{"compound": "Ti3MoWAl", "space_group": "I4/mmm", "method": "EAM (force field)", "remark": "doubtful: it relaxed to a cell whose proportions differ from the given one's by over 8%; without LO-TO splitting", "maximum zone-center phonon frequency (no LO-TO splitting) [cm-1]": 286}
{"compound": "ScPtNiSn", "space_group": "F-43m", "method": "PET-OMat-S (machine-learned potential)", "remark": "without LO-TO splitting", "maximum zone-center phonon frequency (no LO-TO splitting) [cm-1]": 215}
{"compound": "InTiGa₂", "space_group": "P4/mmm, No. 123", "method": "PET-MAD-S 1.6 (machine-learned potential)", "remark": "without LO-TO splitting", "maximum zone-center phonon frequency (no LO-TO splitting) [cm-1]": 213}
{"compound": "CaYIr₂Ga", "space_group": "Imm2, No. 44", "system": "+4.5% shear strain between [001] and [100]", "method": "r2SCAN", "remark": "without LO-TO splitting", "maximum zone-center phonon frequency (no LO-TO splitting) [cm-1]": 234}
{"compound": "Sn₂PbSi", "space_group": "P3m1, No. 156", "system": "at 1.5 GPa", "method": "HSE06", "remark": "without LO-TO splitting", "maximum zone-center phonon frequency (no LO-TO splitting) [cm-1]": 432}
{"compound": "NaSnH", "space_group": "Ama2, No. 40", "method": "r2SCAN", "remark": "without LO-TO splitting", "maximum zone-center phonon frequency (no LO-TO splitting) [cm-1]": 1416}
{"compound": "ZrTiNi₂Ge₄", "space_group": "P4mm, No. 99", "method": "PBEsol", "remark": "without LO-TO splitting", "maximum zone-center phonon frequency (no LO-TO splitting) [cm-1]": 276}
{"compound": "Zr₃C₂", "space_group": "R3̄c, No. 167", "method": "PBEsol", "remark": "without LO-TO splitting", "maximum zone-center phonon frequency (no LO-TO splitting) [cm-1]": 579}